compound & case & method & remark & result \\
\hline
dimerized Ge(100)-(2×1) with one terminal Ge-H bond per dimer atom & etch step (*Ge)2(*GeH)GeH + N2O(g) → (*Ge)2GeH-O-*GeH + N2(g) (N2O inserting O into the Ge-Ge dimer bond), cell area 1.28 nm² & transition-state theory on HSE06-D3(BJ)//r²SCAN+rVV10 & r2SCAN+rVV10 missed its lab check on barriers; a lower path may exist & log10(r/s⁻¹) for barrier crossing per vacant site from the gas at 1 Torr and 25 °C -25.9; log10(r/s⁻¹) for barrier crossing per vacant site from the gas at 1 Torr and 250 °C -13.5; log10(r/s⁻¹) for barrier crossing per vacant site from the gas at 1 Torr and 600 °C -6.8; log10(k/s⁻¹) for barrier crossing from the adsorbed state at 25 °C -19.0; log10(k/s⁻¹) for barrier crossing from the adsorbed state at 250 °C -5.8 \\
diamond(111) with one H on each top C atom & etch step (*C)3CH + HCl(g) → (*C)3CCl + H2(g) (HCl replacing H), cell area 0.88 nm² & transition-state theory on HSE06-D3(BJ)//r²SCAN+rVV10 & r2SCAN+rVV10 missed its lab check on barriers; the saddle may be that of another motion & log10(r/s⁻¹) for barrier crossing per vacant site from the gas at 1 Torr and 25 °C -43.3; log10(r/s⁻¹) for barrier crossing per vacant site from the gas at 1 Torr and 250 °C -22.6; log10(r/s⁻¹) for barrier crossing per vacant site from the gas at 1 Torr and 600 °C -11.3; log10(k/s⁻¹) for barrier crossing from the adsorbed state at 25 °C -37.7; log10(k/s⁻¹) for barrier crossing from the adsorbed state at 250 °C -16.2 \\
(2×1) Si0.5Ge0.5(100) with one hydrogen atom chemisorbed on each atom of the surface dimers & etch step (*Si)Ge(OH)3 + H2O(g) → *SiH + Ge(OH)4(g) (H2O breaking the last Ge-Si back bond; once the site has reacted with 2 H2O), initial d(Ge-O) = 1.78, 1.79, 1.80 Å and d(Ge-Si) = 2.39 Å at the reacting Ge, 2.39 Å bond broken, cell area 1.22 nm² & transition-state theory on r²SCAN+rVV10 & this method missed its lab check on barriers; a lower path may exist; one random arrangement of the alloy & log10(r/s⁻¹) for barrier crossing per vacant site from the gas at 1 Torr and 25 °C -23.2; log10(r/s⁻¹) for barrier crossing per vacant site from the gas at 1 Torr and 250 °C -12.5; log10(r/s⁻¹) for barrier crossing per vacant site from the gas at 1 Torr and 600 °C -6.7; log10(k/s⁻¹) for barrier crossing from the adsorbed state at 25 °C -20.6; log10(k/s⁻¹) for barrier crossing from the adsorbed state at 250 °C -6.8; log10(k/s⁻¹) for barrier crossing from the adsorbed state at 600 °C 0.5 \\
dimerized Si(100)-(2×1) with one terminal Si-F bond per dimer atom & etch step F2(g) → F (on a further Si) + F (on the site's neighbour Si and the site's own Si), with the surface's Si-Si (the named bond) parted (the first reaction of F2 near the Si-Si back bond of (*Si)2(*SiF)SiF; biaxially strained by -2%), cell area 1.14 nm² & transition-state theory on RPBE//r²SCAN+rVV10 & r2SCAN+rVV10 missed its lab check on barriers; another bond may react more easily & log10(r/s⁻¹) for barrier crossing per vacant site from the gas at 1 Torr and 25 °C -0.6; log10(r/s⁻¹) for barrier crossing per vacant site from the gas at 1 Torr and 250 °C 1.2; log10(r/s⁻¹) for barrier crossing per vacant site from the gas at 1 Torr and 600 °C 2.3 \\
amorphous SiO2 with 4.1 OH per nm² & etch step (*O)SiF3 + CHF3(g) → *OCHF2 + SiF4(g) (CHF3 breaking the last Si-O back bond; once the site has reacted with 2 HF), at the Si that starts bonded to F at 1.56, F at 1.57, F at 1.57 and O at 1.60 Å, whose 1.60 Å bond breaks, 1.45 nm² cell & transition-state theory on RPBE//r²SCAN+rVV10 & r2SCAN+rVV10 missed its lab check on barriers; one patch of a glass that a learned potential made; one site of one small amorphous model; the saddle may be that of another motion; the surface is metastable, as it has a lower form & log10(r/s⁻¹) for barrier crossing per vacant site from the gas at 1 Torr and 25 °C -41.3; log10(r/s⁻¹) for barrier crossing per vacant site from the gas at 1 Torr and 250 °C -22.8; log10(r/s⁻¹) for barrier crossing per vacant site from the gas at 1 Torr and 600 °C -12.8 \\
α-Al2O3(0001) hydroxylated to 15.3 bridging OH/nm² & reaction O-SiH(NMe2)2* + H2O → O-SiH(NMe2)(OH)* + HNMe2 (co-reactant's ligand exchange; following O-H* + SiH(NMe2)3 → O-SiH(NMe2)2* + HNMe2; the grafted Si is bonded to one O of the surface), cell area 1.37 nm² & transition-state theory on RPBE//r²SCAN+rVV10 & r2SCAN+rVV10 missed its lab check on barriers; a higher saddle may lie on the way & log10(r/s⁻¹) per free site from the gas at 1 Torr and 100 °C -20.4; log10(r/s⁻¹) per free site from the gas at 1 Torr and 200 °C -15.7; log10(r/s⁻¹) per free site from the gas at 1 Torr and 300 °C -12.6; log10(r/s⁻¹) per free site from the gas at 1 Torr and 400 °C -10.4; log10(k/s⁻¹) from the adsorbed state at 100 °C -12.9; log10(k/s⁻¹) from the adsorbed state at 200 °C -7.6 \\
InF3 surface with (01-12) orientation & ligand transfer F* + HI → I* + HF, which hands I to a top In atom (originally bonded to 6 F), 1.17 nm² supercell & transition-state theory on HSE06-D3(BJ)//r²SCAN+rVV10 & r2SCAN+rVV10 missed its lab check on barriers & log10(rate/s⁻¹) per free site, from the gas at 1 Torr and 350 °C 4.4; log10(k/s⁻¹) from the adsorbed state at 150 °C 10.7; log10(k/s⁻¹) from the adsorbed state at 250 °C 11.1; log10(k/s⁻¹) from the adsorbed state at 350 °C 11.4 \\
non-crystalline Si3N4 with surface concentrations [NH2] = 4.3 nm⁻² and [NH] = 4.3 nm⁻² & etch step (*N)2SiF2 + HF(g) → (*N)SiF3 + *NH (HF breaking the Si-N back bond; once the site has reacted with 1 HF), central Si with r(Si–F) = 1.59, 1.60 Å and r(Si–N) = 1.72, 1.73 Å before reaction, scissile bond 1.72 Å, A_cell = 1.16 nm² & transition-state theory on r²SCAN+rVV10 & this method missed its lab check on barriers; its edge-sharing tetrahedra may be unusually reactive; one patch of a glass that a learned potential made; one site of one small amorphous model; the surface is metastable, as it has a lower form & log10(r/s⁻¹) for barrier crossing per vacant site from the gas at 1 Torr and 250 °C -2.7; log10(r/s⁻¹) for barrier crossing per vacant site from the gas at 1 Torr and 600 °C -0.6; log10(k/s⁻¹) for barrier crossing from the adsorbed state at 25 °C -10.0; log10(k/s⁻¹) for barrier crossing from the adsorbed state at 250 °C -0.3; log10(k/s⁻¹) for barrier crossing from the adsorbed state at 600 °C 4.8 \\
bare anatase TiO2(001) surface & etch step *TiBr2 + HBr(g) → *TiBr2-Br + H (on 1 O), where Br is shared with Ti (HBr splitting its H-Br bond; once the site has reacted with 2 HBr), 1.28 nm² supercell & transition-state theory on rev-vdW-DF2//r²SCAN+rVV10 & not checked against measurements; the reference surface relaxed to a lower form; the surface is metastable, as it has a lower form & log10(rate/s⁻¹) per free site, from the gas at 1 Torr and 25 °C -10.5; log10(rate/s⁻¹) per free site, from the gas at 1 Torr and 250 °C -5.0; log10(rate/s⁻¹) per free site, from the gas at 1 Torr and 600 °C -1.9; log10(k/s⁻¹) from the adsorbed state at 25 °C -4.1; log10(k/s⁻¹) from the adsorbed state at 250 °C 2.7 \\